Calculated properties

DFT-LDA gives a bilayer of GaSe-type Ga2SSe (S-Ga-Ga-Se from the bottom) on GaSe midway between AbbA BccB and AbbA CaaC stacking (sites lettered from the bottom, anions in capitals, strained to a common lattice) (remark: not checked against measurements) an E − E(AbbA BccB) of 16.29 meV per unit cell, a vertical distance between the nearest atomic planes of adjacent layers of 3.183 Å and a change in electrostatic potential from the bottom vacuum to the top vacuum of 208.4 mV.
optB86b-vdW gives a parallel bilayer of GaSe-type AlS on GaS midway between AbbA BccB and AbbA CaaC stacking (sites lettered from the bottom, anions in capitals, strained to a common lattice) (remark: not checked against measurements) an E − E(AbbA BccB) of 12.67 meV per unit cell, a vertical distance between the nearest atomic planes of adjacent layers of 3.266 Å and a change in electrostatic potential from the bottom vacuum to the top vacuum of 23.8 mV.
r2SCAN+rVV10 gives a bilayer of GaSe-type Ga2SeTe (Se-Ga-Ga-Te from the bottom) with its upper layer shifted 1/6 of the cell's long diagonal from AbbA AbbA stacking (sites lettered from the bottom, anions in capitals, AbbA BccB is at 1/3) (remark: not checked against measurements) an E − E(AbbA BccB) of 48.86 meV per unit cell, a vertical distance between the nearest atomic planes of adjacent layers of 3.821 Å and a change in electrostatic potential from the bottom vacuum to the top vacuum of 699.6 mV.
r2SCAN+rVV10 predicts that a bilayer of GaSe-type GaInSe2 (Se-Ga-In-Se from the bottom) on GaSe-type GaInSe2 (Se-In-Ga-Se from the bottom) with its upper layer shifted 5/12 of the cell's long diagonal from AbbA AbbA stacking (sites lettered from the bottom, anions in capitals, AbbA BccB is at 1/3) (remark: not checked against measurements) has an E − E(AbbA BccB) of 9.79 meV per unit cell, a vertical distance between the nearest atomic planes of adjacent layers of 3.305 Å and a change in electrostatic potential from the bottom vacuum to the top vacuum of -10.1 mV.
HSE06-D3(BJ) on r2SCAN+rVV10 geometries predicts that a bilayer of GaSe-type Ga2SSe (S-Ga-Ga-Se from the bottom) on GaS midway between AbbA BccB and AbbA CaaC stacking (sites lettered from the bottom, anions in capitals, strained to a common lattice) (remark: not checked against measurements; sensitive to the layer spacing, which this method didn't relax) has an E − E(AbbA BccB) of 19.32 meV per unit cell.
rev-vdW-DF2 gives a bilayer of GaSe-type GaInS2 (S-In-Ga-S from the bottom) on GaSe-type GaInS2 (S-Ga-In-S from the bottom) in AbbA AbbA stacking (sites lettered from the bottom, anions in capitals) (remark: not checked against measurements) an E − E(AbbA BccB) of 69.94 meV per unit cell and a vertical distance between the nearest atomic planes of adjacent layers of 3.631 Å.